DFT results

| Crystal | Space group | System | Theory | Mean density of states in a window of roughly ±0.4 eV centred on EF [states/eV per atom] |
|---|---|---|---|---|
| Ta₃Nb₈ | No. 12 | Hf_Ta defect (site 1 of 2), 11.1% Hf-doped | HSE06 | 1.106 |